Calculated properties

We ran r2SCAN meta-GGA on VGaAsO (P4/nmm) and found that its volume per atom is 18 Å³/atom.